formula; space group; functional; enthalpy of mixing ΔH_mix from the P4/nmm end members LaSnO and LaPbO [meV per atom]
La2SnPbO2; P4mm; BEEF-vdW; 2.589